| Crystal | Symmetry | System | Method | γ_surf [J m-2] |
|---|---|---|---|---|
| Na2SO4-V(0 1 0) surface | - | 12.2 Å thick | PBEsol | 0.42 |
| zinc-blende ZnS(1 1 0) surface | F-43m, no. 216 | 9.5 Å thick | PET-MAD-S 1.6 (machine-learned potential) | 0.55 |